First-principles data

HSE06 run on an O vacancy with added 2 H near the interface of amorphous HfO2 on amorphous InGaZnO4, 2.4 Å into the amorphous InGaZnO4 from interface 1 (remark: one site in one model; this method missed its lab check) finished: isotropic In-115 hyperfine coupling of the atom with the most spin (charge state +1) = 8063.3 MHz
HSE06 run on interstitial H near the interface of HfO2 on In-terminated InP(001), 0.1 Å into the amorphous HfO2 from interface 2, the lower cation-terminated (001) face of InP against HfO2, bonded to 1 O at charge +1, bonded to 1 O at charge -1 (remark: one site in one model; the H stays a proton, with its electrons on the stack's own atoms; this method missed its lab check) finished: isotropic In-115 hyperfine coupling of the atom with the most spin (charge state 0) = 4422.8 MHz